rev-vdW-DF2 predicts that S8 Sn1 Ti2 Zr1 (#3) has a ⟨d_NN⟩ (Ti site, 6-fold coordination) of 2.447 angstrom.